{"compound": "Si vacancy close to the interface of a Si0.5Ge0.5 epilayer pseudomorphically strained to Si(001)", "system": "7.5 Å on the Si side of interface 1, site bonded to 4 Si atoms", "method": "hybrid DFT (HSE06)", "remark": "one site in one model; one charge is only metastable; this method missed its lab check", "ET,vert(+2→+1) − EV(Si0.5Ge0.5) [eV]": -0.30, "E_relax after vertical transition (+2 → +1) [eV]": 0.11, "1D configuration coordinate offset ΔQ, charge states +2/+1 [amu^½ Å]": 4.1}
{"compound": "interstitial H near the interface of SiO2 on relaxed Si0.5Ge0.5(001)", "system": "in a-SiO2, 1.0 Å from interface 2, nearest neighbours 1 Ge + 1 Si (q = +1) and 1 Si (q = -1)", "method": "hybrid DFT (HSE06)", "remark": "one site in one model; a metastable level; this method missed its lab check", "ET,vert(-1→0) − EV(Si0.5Ge0.5) [eV]": 0.17, "E_relax after vertical transition (-1 → 0) [eV]": 0.40, "1D configuration coordinate offset ΔQ, charge states 0/-1 [amu^½ Å]": 4.3}